Compound  Symmetry  Case  Method  Remark  Ge 2p binding energy shift relative to defect-free bulk in the initial-state approximation (single atom 1.2 Å from the defect centre) [eV]  Ge 2p binding energy shift relative to defect-free bulk in the initial-state approximation (single atom 2.0 Å from the defect centre) [eV]  Mean Ge 2p BE shift vs. defect-free bulk in the initial-state approximation (2 atoms 3.1 Å from the defect centre, lower-valued of 2 groups at this distance) [eV]  Ge 2p BE(defective) − BE(pristine), initial state only, single atom, higher-valued of 2 kinds of site at 3.1 Å from the defect centre [eV]  Average change in germanium 2p binding energy from its perfect-crystal value for 2 atoms 3.4 Å from the defect center (initial-state approximation) [eV]  Ge 2p binding energy shift relative to defect-free bulk in the initial-state approximation (single atom 3.7 Å from the defect centre) [eV]
diamond-cubic Ge  Fd-3m  interstitial O next to interstitial O, at the measured lattice, charge 0  r²SCAN  such values missed their lab check; one k-point can split like atoms by about 0.3 eV  -0.45  -0.13  -0.19  -0.06  -0.04  -0.27